Simulation summary

Within r²SCAN+rVV10, the band of the Ga-O stretch of O bonded to Ga and Hf (mixed with the bend of OH bonded to Hf; the lower in wavenumber of 2 such; 2 modes per cell) at the reacting site after the step Hf-O-H* + GaMe3 → Hf-O-GaMe2* + CH4 (earlier: HfCl4 binds at O-H and loses Cl as HCl, then H2O replaces the grafted group's Cl with OH, releasing HCl (three times)) on α-cristobalite SiO2(101) surface with 4.9 single silanol groups per nm² (cell area 1.6 nm²) (remark: the product may have lower forms; less sure, as it couples to atoms that were held) is found to have a fraction of the band's vibrational character from the assigned motion of 21 %.
The band of the skeletal bend at CH bonded to two C (the 2nd highest in wavenumber of 3 such; one mode per cell) at the reacting site after the step OH* + aniline → NHPh* + H2O on hydroxylated monoclinic HfO2(-111), with 2.3 terminal OH and 2.3 bridging OH per nm² (1.3 nm² cell) was studied in r²SCAN+rVV10 (remark: the product may have lower forms), where its fraction of the band's vibrational character from the assigned motion equals 48 %.